GGA-PBEsol run on lone cobalt atom on platinum (111) carrying 25% of a monolayer of sulfur (remark: not checked against measurements; the added element's arrangement is assumed) finished: lowest hopping diffusion barrier = 0.603 eV
r2SCAN+rVV10 in VASP run on a single Sb adatom on graphene (remark: this method missed its lab check on barriers; a barrier under about 0.01 eV isn't resolved) finished: lowest hopping diffusion barrier = 0.000 eV